Q: What does r2SCAN give for phosphorus at the coincidence-lattice interface of copper (111) with the oxygen-terminated (0001) face of α-quartz SiO2 (most stable site, one solute atom per 0.66 nm², matched at 4:1 surface cells, rotated by 0°, SiO2 strained by 2.8% and 2.8%) (remark: an idealized interface, with no sites tried inside the SiO2)?
A: The shortest P–O interatomic distance involving the solute is 1.60 angstrom, the shortest P–Cu interatomic distance involving the solute is 2.17 angstrom, the Bader charge on the P solute atom is 1.56 e and the site volume of the P solute from Voronoi tessellation is 10.6 Å³.